With PET-OMAD-S (machine-learned potential), we obtain for trigonal Zn$_{2}$HgTe$_{3}$ in P3m1 (sheared by +3.6% between the [1$\bar{1}$00] and [11$\bar{2}$0] axes) a strain energy per atom of 2.379 meV/atom and a shear stress of 0.704 GPa.
With HSE06 hybrid DFT, we obtain for MnPtNi4 in Cmmm (+1.5% uniaxial strain along [100], other dimensions held) a magnetization M of 1.34 μ_B/atom.
Calculations on orthorhombic SnZnO$_{3}$ in Amm2 with DFT (PBEsol) yield a lowest ω$_{opt}$(Γ) (< 0 if imaginary) of -29.14 cm^-1.
Calculations on cubic Ni$_{5}$Ta in F$\bar{4}$3m with rMS-RPBEl yield a formation energy per atom of -0.22 eV atom⁻¹.
Calculations on BaPbSe2 in P63/mmc (on the lattice of BaCaSe2) with SG4 yield a lowest ω$_{opt}$(Γ) (< 0 if imaginary) of 36.45 cm^-1.
Calculations on rhombohedral BaB$_{2}$HfO$_{6}$ in R$\bar{3}$ with LAK yield a hole effective mass m$_{h}$* harmonically averaged over directions of 4.148 m0.
Calculations on MgLaAgIn in F-43m with DFT (PBEsol) yield a formation energy per atom of -0.37 eV atom⁻¹.
With r2SCAN meta-GGA, we obtain for C54-TiSi$_{2}$ (+2.4% uniaxial deformation along [001], cell otherwise fixed) an electrical resistivity at 300 K of 12.2 μΩ-cm. As measured, unstrained TiSi2 (Fddd) has a resistivity of 17 μΩ cm.
With PET-OMAD-S (machine-learned potential), we obtain for tetragonal CuAuSrSi$_{2}$ in I$\bar{4}$m2 (+1.6% uniaxial deformation along [001], cell otherwise fixed) (remark: without LO-TO splitting) a highest phonon wavenumber at q = 0 (without LO–TO splitting) of 342 cm^-1.
Calculations on TiNiGe in Pnma with vdW-DF-cx (remark: doubtful: it includes the strain energy of another functional's geometry) yield a formation energy per atom of -0.70 eV atom⁻¹.
With HSE12s, we obtain for hcp Au in P63/mmc (-1% uniaxial strain along [11-20]) (remark: doubtful: the k-mesh, or the interpolation on it, may be too coarse) a lowest ω$_{opt}$(Γ) (< 0 if imaginary) of 46.11 cm^-1.
Calculations on monoclinic GaCu$_{2}$Pt$_{2}$Ni in P2/m with r2SCAN meta-GGA yield a density of electronic states g(E) within roughly 0.4 eV on either side of the Fermi level of 0.471 states/eV per atom, a highest zone-center phonon frequency of the computed cell of 248.5 cm^-1 and an excess enthalpy over a mechanical mixture of Cmmm Ni$_{3}$Cu$_{2}$Ga and Cmmm Pt$_{3}$Cu$_{2}$Ga of -21.05 meV/atom.
Calculations on monoclinic GaKSe$_{2}$ in C2/c (+1.6% biaxial strain parallel to (001)) with DFT (PBEsol) yield a strain energy per atom of 1.163 meV/atom and a direction-averaged in-plane stress σ$_{ip}$ (positive for tension) of 0.379 GPa.
With r2SCAN meta-GGA, we obtain for monoclinic Ca$_{6}$S$_{5}$Se in C2/m (ε_[100] = -1%, uniaxial) an average volume per atom of 23.5 A^3/atom.
Calculations on Ag2CuPSe4 in I-4 with GAM yield an electron band mass of 0.10 m0.
With r2SCAN meta-GGA, we obtain for Ga5Al2P3Sb4 in R3m (at 4.5 GPa) an average volume per atom of 23.6 A^3/atom.
With r2SCAN meta-GGA, we obtain for Mg2Cd2STe3 in Cm (at 1 GPa) a computed band-gap energy of 1.80 eV.
Calculations on tetragonal WVNb in I4mm (in the VCrW lattice) with optB86b-vdW yield a density of electronic states g(E) within roughly 0.2 eV on either side of the Fermi level of 0.763 states/eV per atom and a Fermi velocity averaged over the Fermi surface of 5.893 10⁵ m/s.
Calculations on orthorhombic Cr$_{3}$Ti in Immm with revTPSS (remark: doubtful: it includes the strain energy of another functional's geometry) yield a formation energy per atom of 0.05 eV atom⁻¹.
With r2SCAN meta-GGA, we obtain for monoclinic PtCoSe$_{4}$ in P2/m (ε_[010] = -3%, uniaxial) a density of electronic states g(E) within roughly 0.2 eV on either side of the Fermi level of 0.325 states/eV per atom.
With r2SCAN meta-GGA, we obtain for monoclinic RbO$_{3}$Cl in P2$_{1}$/m (in the KO$_{3}$Cl lattice) a computed band-gap energy of 6.03 eV.
Calculations on orthorhombic SnMg$_{3}$K$_{2}$P$_{4}$ in C222 with DFT (PBEsol) yield a formation energy per atom of -0.50 eV atom⁻¹.
Calculations on tetragonal PbSnZn$_{2}$Sb$_{4}$ in I$\bar{4}$ (under 3 GPa) with PET-OMat-S (machine-learned potential) (remark: without LO-TO splitting) yield a highest phonon wavenumber at q = 0 (without LO–TO splitting) of 212 cm^-1.
Calculations on tetragonal Cu$_{2}$PtMn in I4/mmm with HSE06 hybrid DFT yield a density of electronic states g(E) within roughly 0.2 eV on either side of the Fermi level of 0.269 states/eV per atom, a spin polarisation near the Fermi level of -24.64 % and a largest atomic spin magnetic moment of 4.370 Bohr magnetons.